DFT results

According to LDA on r²SCAN+rVV10 geometries, a shorted FeCAP made of (001)-oriented Pca21 ZrO$_{2}$ and W(110) electrodes (6-cation-plane slab, tungsten in the bcc structure strained in plane to fit the ferroelectric, abrupt interfaces, no domain walls, polarization taken relative to the cubic CaF2-type phase) (remark: not checked against measurements; the film is so thin that its interfaces distort its middle) has an out-of-plane electric field in the film (negative when opposite to the polarization) of 1.0 MV/cm.
At the DD-r²SCAN level, the C-F pair (C$_{\mathrm{Si}}$–F$_{\mathrm{i}}$) in c-elemental silicon (most stable geometry for each charge state) shows a minimum eigenvalue of the elastic dipole tensor P(q = +1), electron chemical potential at the VBM (positive for a defect that expands the host) of -12.0 eV, a middle eigenvalue of the elastic dipole tensor, charge state +1, E$_{F}$ at the valence band maximum (positive for lattice expansion) of -11.2 eV and an elastic dipole tensor, max. principal value (q = +1, E$_{F}$ at VBM, > 0 for expansion) of 0.8 eV.
According to PBEsol, wurtzite ZnO with Mg on 50% of the cation sites ((0001) film at -3% biaxial strain, one quasi-random Zn24Mg24O48 cell, uniform polarization reversal through the layered hexagonal structure) (remark: the same calculation in r2SCAN+rVV10 missed its lab check; real films switch at far lower fields) has an intrinsic coercive field from the maximum slope of the switching path, forward of 43.5 MV/cm and a homogeneous-switching coercive field from the path's steepest slope, backward of 43.5 MV/cm.
According to PBEsol (partly with r²SCAN force constants) + T-matrix and Boltzmann transport, Ge on Sn's site in rutile SnO2 (space group P42/mnm) (neutral, 1e20 defects/cm³) (remark: the same calculation in r2SCAN missed its lab check) has a mean rate of pure mass-difference scattering of phonons by defects at 1.5 THz of 0.14 ns⁻¹, a mean rate of pure mass-difference scattering of phonons by defects at 2 THz of 0.52 ns⁻¹, a mean rate of pure mass-difference scattering of phonons by defects at 3 THz of 4.6 ns⁻¹, a mean rate of pure mass-difference scattering of phonons by defects at 4 THz of 18 ns⁻¹, a mean rate of pure mass-difference scattering of phonons by defects at 6 THz of 18 ns⁻¹ and a mean rate of pure mass-difference scattering of phonons by defects at 8 THz of 30 ns⁻¹.
According to HSE06, oxygen vacancy near the a-HfO$_{2}$/a-InGa$_{3}$Zn$_{2}$O$_{8}$ interface (0.1 Å from interface 2 on the amorphous HfO$_{2}$ side) (remark: one site in one model; one charge is only metastable; the defect moves or rebonds away from this site; a lower structure may be missing; this method missed its lab check) has a thermodynamic transition level ε(+2/+1) relative to the valence band maximum of amorphous InGa$_{3}$Zn$_{2}$O$_{8}$ of 4.42 eV and a thermodynamic transition level ε(+2/0) relative to the valence band maximum of amorphous InGa$_{3}$Zn$_{2}$O$_{8}$ of 3.50 eV.
At the RPBE on r²SCAN+rVV10 geometries level, In single atom on suspended monolayer h-BN with a single V_B defect (remark: the same calculation in r2SCAN+rVV10 missed its lab check) shows a binding energy at the most stable site, relative to the free atom (positive = bound) of 5.18 eV, a saddle-point energy for permeation relative to the free atom of -3.72 eV, a most favorable site energy, adatom on the perfect sheet as reference of -5.29 eV and an energy change from an adatom on the pristine sheet to the transition state for crossing the sheet of -3.83 eV.
According to RPBE//rev-vdW-DF2, *Al(C$_{2}$H$_{5}$)$_{3}$Br → *Al(C$_{2}$H$_{5}$)$_{2}$Br + *C$_{2}$H$_{5}$ on the Al-terminated (110) facet of Al$_{3}$Ta (remark: this method puts whole depositions too far uphill) has a reaction energy relative to isolated adsorbed species, without coadsorbate interactions of -0.38 eV.
According to rev-vdW-DF2//r²SCAN+rVV10, the reaction O-H* + RuO4 → O-RuO3(OH)* at a full inhibitor layer of butanoic acid (bound by nPrCOOH + OH* → C4H7O2* + H2O; 3.4 per nm²) on amorphous SiO$_{2}$ with 4.1 OH per 100 Å² of surface (cell footprint 1.45 nm²) (remark: not checked against measurements; an unconfirmed saddle; one patch of a glass that a learned potential made; the slab has a lower form) has a TS energy relative to separated reactants of 1.61 eV, an activation energy from the adsorbed state of 2.02 eV and a ΔE$_{TS}$ = E$_{TS}$(with inhibitor) − E$_{TS}$(without inhibitor), best site on each surface of 0.90 eV.
At the PBEsol ΔSCF on r²SCAN+rVV10 geometries level, a C atom (in C12H33HfN4; bonded to 3 H and N; one of 4 alike) of reacted Hf(NEtMe)4 (turned into C12H33HfN4 (with H from the slab, on O)) on a-Al$_{2}$O$_{3}$ functionalized with OH at 7.2 groups/nm² (adsorption density 0.45 nm⁻²) (remark: not checked against measurements; one small patch, and a learned potential made the glass; the surface is metastable, as it has a lower form; other products may be lower) shows a change in C 1s binding energy from its value for C bonded to 3 H and one N in tetrakis(ethylmethylamido)hafnium(IV) vapour of -0.18 eV.
According to B2GP-PLYP-D3(BJ)//ωB97X-D3(BJ), gaseous OsH3 (name: osmium trihydride) (remark: not checked against measurements; a ground state's spin is unsure) has an adiabatic EA of 1.12 eV and a VDE (anion) of 1.99 eV.
At the PBEsol on r²SCAN+rVV10 geometries level, wurtzite AlN with Mg replacing Al at the 180° domain wall on (10$\bar{1}$0) (zigzag IDB*, -2% biaxial strain perpendicular to c, q = -1, 92 Å² of wall per defect) (remark: not checked against measurements; uncorrected for its images' field, which can attract the wall) shows an abs(ΔE) between the two domains of 0.000 eV.
According to r2SCAN, interstitial oxygen in amorphous gallium zinc oxide (Ga:Zn = 1:1) (at a site where it rests at charge 0 as a peroxide ion, with O bonded to Zn at 2.02 Å, Ga at 2.04 Å, Zn at 2.25 Å, and O bonded to Zn at 1.99 Å, Zn at 2.02 Å, Fermi level at the conduction band minimum, against ½O2) (remark: a learned potential made the glass; not checked against measurements, and a related check on crystals missed; a single hole may be bound too weakly; one site in one model) has an energy required to form the defect in charge state -1 of -0.31 eV.
According to ωB97M-V//ωB97X-D3(BJ), the electron-impact fragmentation of Ta(NH$_{2}$)$_{4}$ gas into the positive ion Ta(NH$_{2}$)$_{3}$⁺ and the negative ion NH$_{2}$⁻ (remark: not checked against measurements) has a 0 K thermochemical threshold energy of 8.94 eV.
According to r²SCAN+rVV10, the reaction Si-Si + H2O → Si-OH + H-Si of one molecule with one Si-Si bond in amorphous SiOₓ with x = 1.5 (modelled as Si44O66) (at one 2.41 Å bond picked for a low transition state, with the attacked Si bonded to 2 O and 2 Si, and the leaving Si to 4 Si at angles of 97°, 118° and 121° to the bond, with the molecule beside it, before it reacts) (remark: the glass is a bond-switching model) has a distance between the attacked and leaving Si atoms of 2.39 Å, a r(Si_attacked–O_molecule) of 3.25 Å, a distance of the transferred hydrogen atom from the molecule's oxygen atom of 0.97 Å and a Si(leaving)–H(transferred) distance of 3.88 Å.
According to r²SCAN+rVV10, N-for-Se substitution in a freestanding 2H-phase WSe$_{2}$ monolayer (remark: a lower bound, as the guest's own compounds aren't counted; not checked against measurements) has a defect formation energy in the neutral charge state, W-rich limit, N$_{2}$ gas as the N reservoir of 0.34 eV and a defect formation energy in the neutral charge state, Se-rich limit, N$_{2}$ gas as the N reservoir of 1.15 eV.
According to transition-state theory on CCSD(T)//PBE0-D3(BJ), the gas-phase reaction Ti(OMe)3(OiPr) → Ti(OH)(OMe)3 + propene (remark: not checked against measurements) has a common logarithm of the unimolecular rate coefficient in the high-pressure limit (s⁻¹), 200 °C of -14.5, a common logarithm of the unimolecular rate coefficient in the high-pressure limit (s⁻¹), 300 °C of -9.6 and a common logarithm of the unimolecular rate coefficient in the high-pressure limit (s⁻¹), 400 °C of -6.2.